DFT results

Formula & Space group & System & Theory & Remark & Result \\
\hline
GeSi2O6 & No. 5 & substitutional antimony impurity at the germanium site, 1 in 4 & r²SCAN & - & total spin moment per cell 1 μ_B; maximum spin magnetic moment on a single atom 0.191 μ_B \\
ilmenite-type ZnSnO3 & No. 148 & substitutional bismuth impurity at the tin site, 1 in 8 & GGA-PBEsol & doubtful & total spin moment per cell 0.926 μ_B \\